[HSE06] Mg5SeS4 (space group #166): calculated energy band gap = 3.5 eV
[r2SCAN] ThP2O7 (space group Pa-3): calculated energy band gap = 6.1 eV
[DD-r2SCANH with spin-orbit coupling] InSnAsO6 (space group #163): calculated energy band gap = 4.4 eV
[HSE06] ZnO (space group #87): calculated energy band gap = 2.8 eV; vs experiment: ZnO (P63mc): band gap = 3.2 eV (300 K)
[HSE06] Bi2WO6 (space group #12): calculated energy band gap = 3.2 eV
[HSE06] Ce6PtZrO15 (space group #69): calculated energy band gap = 1.9 eV
[HSE06] TiFeIrAl (space group F-43m): calculated energy band gap = 1.6 eV
[r2SCAN] Ca2Hf3ZrC4O2 (space group #51): calculated energy band gap = 0.0 eV
[r2SCAN] ScIn7O12 (space group #15): calculated energy band gap = 2.0 eV
[r2SCAN] RbK4Ba3Bi4Hf4O24 (space group #215): calculated energy band gap = 0.0 eV
[DD-r2SCANH with spin-orbit coupling] Sr2Cu2ThS5 (space group #12): calculated energy band gap = 2.1 eV
[r2SCAN] Bi23RuO37 (space group #1): calculated energy band gap = 1.1 eV
[r2SCAN+rVV10] Bi16Te23 (space group P-3m1): calculated energy band gap = 0.0 eV
[HSE06] chalcopyrite BeSnAs2: calculated energy band gap = 1.3 eV
[DD-RSH-CAM with spin-orbit coupling] HgCdSi2As4 (space group Pc): calculated energy band gap = 1.1 eV
[HSE06] Ba2HfTiO6 (space group Fm-3m): calculated energy band gap = 4.0 eV; vs experiment: BaHf0.5Ti0.5O3 (alloy, amorphous): optical gap = 4.6 eV (film, direct allowed transition fit, spectroscopic ellipsometry)